Simulation summary

r2SCAN meta-GGA run on monoclinic LaY3S6 (P2_1/m), (100) surface, S-terminated, with Y and S beneath, from the bulk band edges finished: conduction band minimum below the vacuum level = 3.90 eV
HSE06 hybrid DFT run on RbNaTiO3 (C2/c), (10-1) surface, ending in O over RbNaTiO, from the bulk band edges finished: conduction band minimum below the vacuum level = 0.84 eV